Computed values

Compound	Case	Theory	Remark	Initial-state contribution to the O 1s binding energy shift from the average over O atoms in the defect-free film [eV]	O 1s binding energy shift in the initial-state approximation, relative to the same atom without the defect [eV]
a-InGaZnO4 at a low density of 5.24 g/cm³	O atom (neighbours Zn at 1.90 Å (which has 3 O), Ga at 1.96 Å (5 O), In at 2.23 Å (5 O), In at 2.49 Å (5 O); 3.26 Å from the defect) at an O vacancy (charge +2; the missing O was bonded to 1 Ga and 2 Zn; nearest metals Zn at 2.1 Å, Zn at 3.1 Å, Zn at 3.3 Å, Zn at 3.4 Å and In at 3.4 Å)	r2SCAN	not checked against measurements; a learned potential made the glass; includes a lasting rearrangement of the glass; without the cell's charged background, about 0.2 eV higher per unit of positive charge; with the core hole its sign may differ	0.58	1.15
amorphous In-Ga-Zn oxide (In:Ga:Zn = 1:2:1)	O atom (bonded to 2 Ga and 1 Zn; 3.06 Å from the defect) at interstitial H (charge +1; as a hydroxyl; nearest metals Ga at 2.5 Å, In at 2.7 Å, Zn at 2.7 Å, In at 2.9 Å and Ga at 2.9 Å)	r2SCAN	not checked against measurements; a learned potential made the glass; without the cell's charged background, about 0.2 eV higher per unit of positive charge; with the core hole its sign may differ	-0.16	-0.12
amorphous In-Ga-Zn oxide (In:Ga:Zn = 1:1:2)	O atom (bonded to 2 In and 1 Zn; to 2 In and 2 Zn without the defect; 3.03 Å from the defect) at interstitial H (charge -1; as a hydroxyl; nearest metals In at 2.5 Å, In at 2.6 Å, In at 2.8 Å, Zn at 2.8 Å and Ga at 3.0 Å)	r2SCAN	not checked against measurements; a learned potential made the glass; metals trap two of the electrons, and in HSE06 such forms are almost never as stable as charge +1; includes a lasting rearrangement of the glass; without the cell's charged background, about 0.2 eV higher per unit of positive charge; with the core hole its sign may differ	-0.67	-0.02
a-InGaZnO (In:Ga:Zn = 3:1:1)	O atom (neighbours In at 2.12 Å (which has 6 O), In at 2.13 Å (6 O), In at 2.14 Å (4 O); 2.59 Å from the defect) at interstitial H (charge -1; as H on metal; nearest metals In at 1.8 Å, Ga at 1.9 Å, In at 2.8 Å, In at 3.0 Å and In at 3.2 Å)	r2SCAN	not checked against measurements; a learned potential made the glass; usually not the lowest form at this charge; without the cell's charged background, about 0.2 eV higher per unit of positive charge; with the core hole its sign may differ	-0.55	-0.30
am-Ga2O3	O atom (bonded to 3 Ga; 2.41 Å from the defect) at an O vacancy holding two H (charge +2; as one H on metal and a hydroxyl; the missing O was bonded to 4 Ga; nearest metals Ga at 1.8 Å, Ga at 2.1 Å, Ga at 2.2 Å, Ga at 2.4 Å and Ga at 3.3 Å)	r2SCAN	not checked against measurements; a learned potential made the glass; without the cell's charged background, about 0.2 eV higher per unit of positive charge; with the core hole its sign may differ	0.87	0.55
a-InGaZnO (In:Ga:Zn = 2:1:3)	O atom (of a hydroxyl; neighbours Zn at 2.01 Å (which has 4 O), Zn at 2.02 Å (4 O), Zn at 2.04 Å (4 O); H at 0.979 Å; 0.98 Å from the defect) at interstitial H (charge +1; as a hydroxyl; nearest metals Zn at 2.5 Å, Zn at 2.5 Å, In at 2.7 Å, Zn at 2.7 Å and In at 3.0 Å)	r2SCAN	not checked against measurements; a learned potential made the glass; without the cell's charged background, about 0.2 eV higher per unit of positive charge; with the core hole its sign may differ	1.46	1.61
amorphous ternary oxide containing indium and zinc in a mole ratio of 1 to 3	O atom (bonded to 4 Zn; 2.93 Å from the defect) at interstitial H (charge -1; as H on metal; nearest metals Zn at 1.7 Å, Zn at 1.7 Å, Zn at 2.5 Å, Zn at 2.7 Å and Zn at 2.8 Å)	r2SCAN	not checked against measurements; a learned potential made the glass; usually not the lowest form at this charge; without the cell's charged background, about 0.2 eV higher per unit of positive charge; with the core hole its sign may differ	-0.04	-0.01
amorphous ternary oxide containing gallium and zinc in a mole ratio of 1 to 5	O atom (bonded to 1 Ga and 3 Zn; 3.37 Å from the defect) at interstitial H (charge +1; as a hydroxyl; nearest metals Zn at 2.3 Å, Zn at 2.4 Å, Zn at 2.5 Å, Zn at 2.7 Å and Zn at 2.7 Å)	r2SCAN	not checked against measurements; a learned potential made the glass; includes a lasting rearrangement of the glass; without the cell's charged background, about 0.2 eV higher per unit of positive charge; with the core hole its sign may differ	0.77	0.12
a-InGaZnO (In:Ga:Zn = 4:2:3)	O atom (neighbours Ga at 1.82 Å (which has 4 O), Ga at 1.93 Å (5 O), In at 2.19 Å (5 O); 3.68 Å from the defect) at interstitial H (charge -1; as H on metal; nearest metals In at 1.8 Å, In at 2.1 Å, Zn at 2.5 Å, Ga at 2.5 Å and Zn at 3.2 Å)	r2SCAN	not checked against measurements; a learned potential made the glass; usually not the lowest form at this charge; without the cell's charged background, about 0.2 eV higher per unit of positive charge; with the core hole its sign may differ	-0.31	-0.43
a-InGaZnO (In:Ga:Zn = 3:2:1)	O atom (bonded to 2 In and 2 Ga; 3.69 Å from the defect) at an O vacancy holding one H (charge +1; as H on metal; the missing O was bonded to 3 In and 1 Ga; nearest metals In at 1.9 Å, In at 2.2 Å, In at 2.6 Å, Ga at 2.7 Å and In at 3.8 Å)	r2SCAN	not checked against measurements; a learned potential made the glass; without the cell's charged background, about 0.2 eV higher per unit of positive charge; with the core hole its sign may differ	0.39	-0.03
a-InGaZnO (In:Ga:Zn = 1:3:2)	O atom (bonded to 3 Ga; 2.71 Å from the defect) at an O vacancy holding one H (charge +1; as H on metal; the missing O was bonded to 3 Ga; nearest metals Ga at 1.7 Å, Ga at 1.9 Å, Ga at 2.0 Å, Zn at 3.5 Å and Zn at 3.5 Å)	r2SCAN	not checked against measurements; a learned potential made the glass; without the cell's charged background, about 0.2 eV higher per unit of positive charge; with the core hole its sign may differ	0.83	0.27
a-InGaZnO (In:Ga:Zn = 2:1:1)	O atom (neighbours Ga at 2.03 Å (which has 5 O), In at 2.03 Å (4 O), In at 2.27 Å (5 O), In at 2.28 Å (5 O); 2.56 Å from the defect) at an O vacancy holding one H (charge +1; as H on metal; the missing O was bonded to 4 In; nearest metals In at 2.0 Å, In at 2.3 Å, In at 2.5 Å, In at 2.7 Å and In at 3.6 Å)	r2SCAN	not checked against measurements; a learned potential made the glass; without the cell's charged background, about 0.2 eV higher per unit of positive charge; with the core hole its sign may differ	0.65	0.57
amorphous ternary oxide containing indium and zinc in a mole ratio of 1 to 5	O atom (bonded to 4 Zn; 2.97 Å from the defect) at interstitial H (charge -1; as H on metal; nearest metals Zn at 1.6 Å, Zn at 1.9 Å, Zn at 2.4 Å, Zn at 2.4 Å and Zn at 2.9 Å)	r2SCAN	not checked against measurements; a learned potential made the glass; usually not the lowest form at this charge; without the cell's charged background, about 0.2 eV higher per unit of positive charge; with the core hole its sign may differ	-0.03	0.19
amorphous In-Ga-Zn oxide (In:Ga:Zn = 2:3:1)	O atom (bonded to 2 In and 1 Ga; 3.72 Å from the defect) at an O vacancy (charge 0; the missing O was bonded to 1 In, 1 Ga and 1 Zn; nearest metals Ga at 1.4 Å, Zn at 2.0 Å, In at 2.0 Å, In at 3.3 Å and Zn at 3.4 Å)	r2SCAN	not checked against measurements; a learned potential made the glass; with the core hole its sign may differ	-0.03	0.11
amorphous ternary oxide containing indium and gallium in a mole ratio of 1 to 5	O atom (bonded to 1 In and 2 Ga; 3.76 Å from the defect) at interstitial H (charge +1; as a hydroxyl; nearest metals Ga at 2.4 Å, Ga at 2.5 Å, In at 2.7 Å, Ga at 2.8 Å and Ga at 3.0 Å)	r2SCAN	not checked against measurements; a learned potential made the glass; without the cell's charged background, about 0.2 eV higher per unit of positive charge; with the core hole its sign may differ	0.24	0.01
amorphous ternary oxide containing indium and zinc in a mole ratio of 1 to 1	O atom (bonded to 2 In and 1 Zn; 3.97 Å from the defect) at an O vacancy holding one H (charge +1; as H on metal; the missing O was bonded to 1 In and 3 Zn; nearest metals Zn at 1.7 Å, In at 2.2 Å, Zn at 2.4 Å, Zn at 2.5 Å and In at 3.3 Å)	r2SCAN	not checked against measurements; a learned potential made the glass; without the cell's charged background, about 0.2 eV higher per unit of positive charge; with the core hole its sign may differ	-0.51	0.02
amorphous ternary oxide containing indium and gallium in a mole ratio of 3 to 1	O atom (bonded to 3 In and 1 Ga; 3.02 Å from the defect) at an O vacancy holding one H (charge +1; as H on metal; the missing O was bonded to 3 In and 1 Ga; nearest metals In at 2.1 Å, In at 2.4 Å, In at 2.5 Å, Ga at 3.2 Å and Ga at 3.4 Å)	r2SCAN	not checked against measurements; a learned potential made the glass; includes a lasting rearrangement of the glass; without the cell's charged background, about 0.2 eV higher per unit of positive charge; with the core hole its sign may differ	0.43	0.11
am-In2O3	O atom (bonded to 3 In; to 4 In without the defect; 3.05 Å from the defect) at interstitial H (charge -1; as a hydroxyl; nearest metals In at 2.6 Å, In at 2.7 Å, In at 2.8 Å, In at 2.9 Å and In at 2.9 Å)	r2SCAN	not checked against measurements; a learned potential made the glass; it may ionize in a larger cell; metals trap two of the electrons, and in HSE06 such forms are almost never as stable as charge +1; includes a lasting rearrangement of the glass; without the cell's charged background, about 0.2 eV higher per unit of positive charge; with the core hole its sign may differ	-0.42	-0.56
amorphous In-Ga oxide (In:Ga = 1:1)	O atom (bonded to 1 In and 2 Ga; 2.25 Å from the defect) at interstitial H (charge -1; as H on metal; nearest metals Ga at 1.7 Å, Ga at 2.2 Å, In at 2.3 Å, In at 2.9 Å and Ga at 3.1 Å)	r2SCAN	not checked against measurements; a learned potential made the glass; usually not the lowest form at this charge; includes a lasting rearrangement of the glass; without the cell's charged background, about 0.2 eV higher per unit of positive charge; with the core hole its sign may differ	-0.23	-0.16
a-InGaZnO (In:Ga:Zn = 1:1:4)	O atom (bonded to 1 In and 3 Zn; 3.44 Å from the defect) at interstitial H (charge +1; as a hydroxyl; nearest metals Zn at 2.4 Å, Ga at 2.5 Å, Zn at 2.7 Å, Zn at 2.7 Å and Zn at 2.7 Å)	r2SCAN	not checked against measurements; a learned potential made the glass; includes a lasting rearrangement of the glass; without the cell's charged background, about 0.2 eV higher per unit of positive charge; with the core hole its sign may differ	-0.40	0.09
amorphous In-Ga-Zn oxide (In:Ga:Zn = 10:1:1)	O atom (bonded to 4 In; 3.04 Å from the defect) at an O vacancy (charge 0; the missing O was bonded to 3 In; nearest metals In at 1.8 Å, In at 2.3 Å, In at 2.3 Å, In at 3.1 Å and In at 3.6 Å)	r2SCAN	not checked against measurements; a learned potential made the glass; it may ionize in a larger cell; with the core hole its sign may differ	0.26	0.12
amorphous In-Zn oxide (In:Zn = 5:1)	O atom (bonded to 4 In; 2.54 Å from the defect) at interstitial H (charge -1; as H on metal; nearest metals In at 2.0 Å, In at 2.0 Å, In at 2.7 Å, In at 3.1 Å and In at 3.2 Å)	r2SCAN	not checked against measurements; a learned potential made the glass; usually not the lowest form at this charge; includes a lasting rearrangement of the glass; without the cell's charged background, about 0.2 eV higher per unit of positive charge; with the core hole its sign may differ	0.31	-0.19
amorphous In-Zn oxide (In:Zn = 2:1)	O atom (bonded to 4 In; 2.81 Å from the defect) at interstitial H (charge -1; as H on metal; nearest metals Zn at 1.7 Å, In at 2.0 Å, Zn at 2.7 Å, In at 2.8 Å and In at 3.2 Å)	r2SCAN	not checked against measurements; a learned potential made the glass; usually not the lowest form at this charge; without the cell's charged background, about 0.2 eV higher per unit of positive charge; with the core hole its sign may differ	-0.25	-0.06
amorphous ternary oxide containing indium and gallium in a mole ratio of 1 to 2	O atom (bonded to 3 Ga; 3.79 Å from the defect) at an O vacancy (charge +2; the missing O was bonded to 4 Ga; nearest metals Ga at 2.1 Å, Ga at 2.1 Å, Ga at 2.1 Å, Ga at 2.2 Å and Ga at 3.3 Å)	r2SCAN	not checked against measurements; a learned potential made the glass; without the cell's charged background, about 0.2 eV higher per unit of positive charge; with the core hole its sign may differ	0.69	0.20